DFT results

Cs4AuI2Cl in P2/m; r2SCAN; calculated Eg: 3.73 eV
InAsS3Se in #1; SevenNet-l3i5 (machine-learned potential); mean atomic volume: 28.9 Å^3/atom